Calculated properties

According to r2SCAN+rVV10 on rescaled r2SCAN geometries, F at a vacancy trap on the W sublattice of tetragonal tungsten disilicide (I4/mmm, no. 139) (remark: not checked against measurements) has a common logarithm of the vacancy content per matrix atom that puts half of the F in F–vacancy complexes at 100 °C of -63.2, a common logarithm of the vacancy content per matrix atom that puts half of the F in F–vacancy complexes at 400 °C of -35.1 and a common logarithm of the vacancy content per matrix atom that puts half of the F in F–vacancy complexes at 800 °C of -22.0.
At the r2SCAN level, Si replacing Y in C-type yttria (Y site, CN = 6 (O), d_avg = 2.28 Å, M = 1 μB (q = 0), 0 μB (q = -1), metastable at q = -1) (remark: one charge is never the lowest (negative U); a lower electronic state was found; one charge would lose its carrier to a band; such values missed their lab check) shows an energy released on relaxing charge state 0 from the equilibrium geometry of charge state -1 to its own of 0.80 eV, a HR factor, q = 0, starting at the q = -1 geometry of 22, an effective phonon frequency ħΩ for charge state 0 in the 0/-1 configuration coordinate diagram of 28 meV, an energy released on relaxing charge state -1 from the equilibrium geometry of charge state 0 to its own of 0.54 eV, a HR factor, q = -1, starting at the q = 0 geometry of 14 and an effective phonon frequency ħΩ for charge state -1 in the 0/-1 configuration coordinate diagram of 25 meV.
At the RPBE ΔSCF on r2SCAN+rVV10 geometries level, an N atom (bonded to 2 C and Hf, and to Mo of the surface) of intact adsorbed HfCp(NMe2)3 on Mo(110) (clean surface) (θ = 0.89 nm⁻²) (remark: its lab check passed, but had no case like this; partly dissociated, with a bond stretched by over 18%) shows a N 1s core-level binding energy (CLBE, Fermi-level reference, aligned to one measured peak) of 398.51 eV.
At the RPBE level, an isolated Co adatom on Pt(100) (remark: the same calculation in r2SCAN+rVV10 missed its lab check on barriers) shows a minimum activation energy for surface diffusion by hopping of 0.983 eV and an adatom–surface atom exchange barrier, Eex of 0.501 eV.
At the r2SCAN molecular dynamics level, the recoil ejection of H2O from the surface of α-quartz SiO2 (0001) face, 9.7 geminal silanols per square nanometre, after adding 4.2 HCl units per square nanometre (surface-normal impulse toward the vacuum on all of H2O, linked to the slab by 1 O–Si bond, its O located 3.30 Å below the uppermost atom, 1.44 nm² cell at 0 K) (remark: not checked against measurements; may be off, as the trajectory didn't conserve energy well; it probably has to squeeze past another atom; the threshold for a recoil of one of its atoms alone could be quite different) shows a recoil energy threshold of 6.91 eV and a recoil threshold in units of the frozen-atom removal energy of 1.54.
At the PBE0-D3(BJ) on r2SCAN+rVV10 geometries level, the reaction Si-H + CH3OH → Si-OCH3 + H2 of one molecule with one Si-H bond in hydrogenated amorphous silicon (a-Si:H) containing 10% hydrogen (H12Si108 supercell) (one 1.5 Å Si–H bond picked for a low transition state, attacked Si bonded to H at 1.50 Å and Si at 2.32, 2.36 and 2.37 Å, leaving H bonded to 1 Si) (remark: a learned potential made the glass) shows a calculated supercell bandgap at the Γ point prior to insertion of the molecule of 2.23 eV, a calculated Eg(Γ) of the cell in the reactant complex of 2.15 eV, a calculated electronic gap of the cell at k = 0 in the transition state (TS) of 2.20 eV and a calculated Γ-point band gap of the product supercell of 2.22 eV.
At the HSE06 ΔSCF on r2SCAN+rVV10 geometries level, an O atom (bonded to C, and to Hf of the surface) of intact adsorbed CO on clean (001)-oriented monoclinic HfO2 surface (θ = 0.95 nm⁻²) (remark: its lab check passed, but had no case like this; the surface is metastable, as it has a lower form; a bond of the surface opens) shows a BE(O 1s) relative to E_vac of the surface prior to adsorption (single-line experimental calibration) of 537.99 eV and a ΔBE(O 1s) vs. the substrate peak of 1.95 eV.
At the DD-PBE0 on HSE06 geometries level, O replacing P paired with a H interstitial defect in ZB indium phosphide (charge +1, spin 1/2, about C3v symmetry, nucleus: In with 1 O at 2.39 Å, 3 P at 2.52 to 2.55 Å and 1 H at 2.70 Å, 2.7 Å from the atom with the most spin, mean of 3 alike) (remark: this charge is never the stable one; the isotropic part lacks core polarization) shows an indium-115 isotropic HFC constant of 43.8 MHz and a b(¹¹⁵In) (A∥ = a + 2b) of 11.6 MHz.